First-principles data

Formula, Space group, Case, Functional, Density of electronic states g(E) within roughly 0.2 eV on either side of the Fermi level [states/eV per atom]
Mn4WTi5, "P4/mmm, No. 123", at 16 GPa, DFT (LDA), 1.030